Computed values

| Formula | Space group | Case | Method | Largest spin moment on one atom [μB] |
|---|---|---|---|---|
| VPtS4 | C2/m | sheet, 1 layer | HSE06+D3(BJ) | 1.207 |